Computed values

| Compound | Symmetry | System | Method | Remark | Result |
|---|---|---|---|---|---|
| NbHf3N4 | R-3m, no. 166 | (11-20) surface plane, 6.3 Å thin film | HISS | - | DOS within ~0.2 eV of EF 0.286 states/eV per atom |
| SrGaAlSe4 | P4/nbm | (101) surface, 9.6 Å film | GGA-PBEsol | - | E_surf 0.61 J/m² |
| LaCoC | P42/mmc | neutral C vacancy, 24-atom cell | HSE | - | spin polarization near EF -7.13 %; total spin moment per cell 11.42 μ_B; max. atomic spin moment ms 1.808 μ_B |
| LiO | P-6m2, no. 187 | neutral vacant O site (VO), O-rich environment, 48 atoms per supercell | optB86b-vdW | doubtful: it includes the strain energy of another functional's geometry | defect formation enthalpy ΔHf 0.38 eV |
| ZnSn3O4 | Amm2, no. 38 | Ga-for-Zn substitution (GaZn) (site 1 of 2), 1 in every 4 substituted | TM | doubtful: the run may have ended in a false, metastable or unconverged electronic or spin state | total spin moment per cell 0.029 μ_B; max. atomic spin moment ms 0.008 μ_B |
| Ir2Fe | C2/m, no. 12 | (100) surface plane, 4.7 Å thin film | GGA-PBEsol | not the ground state | DOS within ~0.2 eV of EF 1.399 states/eV per atom; spin polarization near EF -9.59 %; max. atomic spin moment ms 2.264 μ_B |
| RuCs2O2Cl4 | I4/mmm, no. 139 | (100) surface plane, 3.6 Å thin film | r²SCAN | - | E_surf 0.16 J/m² |
| Al2CuNi3 | P4/mmm, no. 123 | - | PET-OMat-S (machine-learned potential) | - | single-crystal elastic constant C11 169.2 GPa; single-crystal elastic constant C12 172.9 GPa; single-crystal elastic constant C13 141.2 GPa; single-crystal elastic constant C33 222.3 GPa; single-crystal elastic constant C44 110.8 GPa |
| Te2As2Se | R-3m, no. 166 | - | rVV10 | - | bulk elastic modulus 39 GPa |
| TiGeO4 | P2_1/c, no. 14 | (001) surface plane, 7.4 Å thin film | GGA-PBEsol | - | calculated band gap Eg 1.87 eV |
| UNCl | P4/nmm | Se substituting for Cl, 12.5% Se | GGA-PBEsol | - | DOS within ~0.4 eV of EF 1.651 states/eV per atom; spin polarization near EF 92.80 %; total spin moment per cell 14.96 μ_B; max. atomic spin moment ms 1.498 μ_B |
| AgPtRh | P2/m, no. 10 | - | r²SCAN | - | lattice parameter a 4.775 Å; b 2.762 Å; c-axis lattice parameter 6.957 Å; density 14.69 g cm⁻³; average distance from each atom to its closest neighbor 2.713 Å; average distance from Pt to its 12 nearest neighbors 2.773 Å |